Computed values

When an isolated slab with 5 metal-atom layers built from bulk P21/c HfO₂ in the (111) orientation (H₂O coverage of 3 per 49 Å² on each side) is calculated with r²SCAN+rVV10 (remark: the same calculation in HSE06 missed its lab check; sensitive to the arrangement of H; the k-mesh can miss a band edge), the ionisation potential from the bulk valence band maximum averaged over the two faces is 6.67 eV.
When an isolated Mn adatom on Ir(111) is calculated with r²SCAN+rVV10 (remark: this method missed its lab check on barriers), the Ea for hopping along the fast-diffusion direction is 0.180 eV.
When gaseous HI⁺ (doublet, cation of: hydrogen iodide) is calculated with ωB97X-D3(BJ), the Hirshfeld charge on I is 0.83 e, the Hirshfeld charge on H is 0.17 e, the unpaired spin population on iodine from Hirshfeld analysis is 0.99 and the unpaired spin population on hydrogen from Hirshfeld analysis is 0.01.
We ran r²SCAN+rVV10//rev-vdW-DF2 on the reaction SiCl2CH3* → CH3* + SiCl2* on Si-terminated CoSi2(111) (remark: not checked against measurements) and found that its reaction energy relative to isolated adsorbed species, without coadsorbate interactions is -0.02 eV.
When the decomposition of surface-bound MoO₂Cl₂ to surface-bound MoOCl₂ and O on Mo(110) with 8.0 coadsorbed Cl atoms per nm² (lateral cell area: 1.12 nm²) is calculated with harmonic transition-state theory on r²SCAN+rVV10//rev-vdW-DF2 (remark: the same calculation in rev-vdW-DF2 missed its lab check on clean surfaces' barriers; the layer rearranges into a higher form than its reference, and a lower one may exist; the saddle has no imaginary mode on a rigid slab; may be too fast, as any rise to the separated fragments isn't counted), the log10 of the forward rate coefficient in s⁻¹ at 200 °C is 2.8, the log10 of the forward rate coefficient in s⁻¹ at 300 °C is 4.5 and the log10 of the forward rate coefficient in s⁻¹ at 400 °C is 5.7.
When the etch step (*O)2SiF2 + HF(g) + HF(g) → (*O)SiF3 + *OH + HF(g) (HF breaking the Si-O back bond, with a second HF as the proton's relay) on a-SiO₂ surface at a coverage of 4.1 F nm⁻² (cleavage of the 1.61 Å bond of the Si initially coordinated by F at 1.56 and 1.58 Å and O at 1.60 and 1.61 Å, cell area 1.45 nm²) is calculated with r²SCAN+rVV10 (remark: one patch of a glass that a learned potential made; one site of one small amorphous model; the surface is metastable, as it has a lower form), the Si-F distance at the transition state (a bond that the reaction forms) is 1.88 Å, the F-H distance at the transition state (a bond that the reaction forms) is 1.12 Å, the O-H distance at the transition state (a bond that the reaction forms) is 1.20 Å, the F-H distance at the transition state (a bond that the reaction breaks, shorter of two) is 1.15 Å, the F-H distance at the transition state (a bond that the reaction breaks, longer of two) is 1.18 Å and the scissile Si–O bond length in the transition structure is 1.74 angstrom.
We ran r²SCAN with semicore states on an O atom (bonded to 2 Ga and 1 Zn at 1.84 to 1.94 Å) in amorphous InGaZnO₄ cooled from the melt at 3 K/ps (quenched, defect-free, sample ID 2) (remark: such values missed their lab check; a learned potential made the glass; the sign means little, as η is near 1) and found that its nuclear quadrupole coupling constant C_Q of ¹⁷O is 4.72 MHz.
When the gas-phase dissociative ionization e⁻ + GeMe3(OH) → GeMe3⁺ + OH + 2 e⁻ is calculated with ωB97M-V//ωB97X-D3(BJ) (remark: not checked against measurements), the thermodynamic threshold energy at 0 K is 10.78 eV.
When O-vacancy defect near the interface of an amorphous HfO₂ film on amorphous InGaZn₄O₇ (0.6 Å into the amorphous InGaZn4O7 from interface 1, total charge +1, reaction: H in the O vacancy → the vacancy + H on a nearby anion) is calculated with r²SCAN + harmonic transition-state theory (remark: one path at one site in one model; only H's modes are counted; no tunnelling; not checked against measurements), the KIE (kH/kD) of the forward reaction at 125 °C is 2.3 and the KIE (kH/kD) of the forward reaction at 400 °C is 1.8.
We ran HSE06 on B on O's site in alpha-Al2O3 (R-3c) (with the pure elements as reservoirs) (remark: not checked against measurements) and found that its formation energy at the VBM for charge state -1 is 16.41 eV, its formation energy at the VBM for charge state -2 is 22.56 eV and its formation energy at the VBM for charge state -3 is 30.07 eV.
When an O vacancy close to the o-Hf₀.₅Zr₀.₅O₂(100)/a-SiO₂ heterointerface (0.4 Å into the orthorhombic Hf0.5Zr0.5O2 from interface 2, at a site bonded to 1 Hf + 1 Zr, Fermi level at the VBM of orthorhombic Hf0.5Zr0.5O2, against O2 molecules) is calculated with HSE06 (remark: one site in one model; not checked against measurements), the ΔHf (q = +2) is -2.83 eV, the ΔHf (q = +1) is 1.83 eV and the ΔHf (q = 0) is 6.35 eV.
We ran rev-vdW-DF2 on atomic boron adsorbed as a layer on Ru(101̄5) (lateral cell area: 1.35 nm²) (remark: the surface itself rearranges) and found that its work function Φ at 14.8 nm⁻² is 5.32 eV, its Δq_Bader per adsorbate (mean, negative for electron gain) at 14.8 nm⁻² is -0.07 e, its work function Φ at 23.6 nm⁻² is 5.26 eV and its Δq_Bader per adsorbate (mean, negative for electron gain) at 23.6 nm⁻² is -0.06 e.
When chlorine at an interstitial site in hexagonal lanthanum sesquioxide is calculated with HSE06 (remark: the guest may have taken a host atom's site; this charge state isn't settled), the distance between Cl and its nearest neighbor La in the +3 charge state is 2.87 angstrom, the distance between Cl and its nearest neighbor La in the +2 charge state is 2.88 angstrom and the distance between Cl and its nearest neighbor La in the +1 charge state is 2.89 angstrom.
When the aqueous cleavage of the Zn-O bond of Zn(OH)(H2O)2-OIn(OH)2(H2O) (a cluster model of an oxide of In, Ga, Zn or Sn, such as IGZO or ITO) by F⁻ (3 added explicit waters, c(etchant) = 1 mol/L, via initial addition of the new group to the metal) is calculated with ωB97M-V/C-PCM//B3LYP-D4 (remark: this method missed its lab check; the change with temperature is unreliable; the metal has fewer neighbors than in many solids, so may react far more easily than its film; the metal may hold too few waters; ωB97M-V's barriers on metals are below measured ones; forms with a further bridge, which can be much lower, were left out), the base-10 logarithm of the per-bond Eyring rate in s⁻¹ at 80 °C and an etchant concentration of 1 mol L⁻¹ is 5.8.
We ran HSE06 on r²SCAN geometries on an O atom (bonded to 4 In; 2.27 Å from the defect) at an O vacancy holding one H (charge -1; as H on metal; the missing O was bonded to 4 In; nearest metals In at 1.7 Å, In at 2.2 Å, In at 2.3 Å, In at 2.6 Å and In at 3.7 Å) in amorphous In-Ga-Zn oxide (In:Ga:Zn = 5:1:6) (remark: such values missed their lab check; a learned potential made the glass; it may ionize in a larger cell; metals trap two of the electrons, and in HSE06 such forms are almost never as stable as charge +1) and found that its nuclear quadrupole coupling constant C_Q of ¹⁷O is -2.24 MHz.
When CH₂NH* on Si-terminated TiSi₂(021) (C49 phase, cell with a < c < b) is calculated with optB88-vdW//rev-vdW-DF2 (remark: the same calculation in rev-vdW-DF2 missed its lab check; the surface itself rearranges), the adsorption energy (negative values indicate binding) is -1.91 eV and the ΔEf (vs. CH₄(g), NH₃(g), H₂(g)) is 0.43 eV.